* α-cristobalite SiO2(101) with 4.9 single silanols per nm², band of the bend of OH bonded to Si (mixed with the Si-O stretch of OH bonded to Si; motion of the slab's own bonds; the lower in wavenumber of 2 such; one mode per cell) at the reacting site before the step O-MoCl4* + BEt3 → O-MoEtCl3* + BEt2Cl (earlier: MoCl5 binds at O-H and loses Cl as HCl), 1.6 nm² cell: GGA-PBEsol (remark: such values missed their lab check in r2SCAN+rVV10) harmonic wavenumber 887 cm-1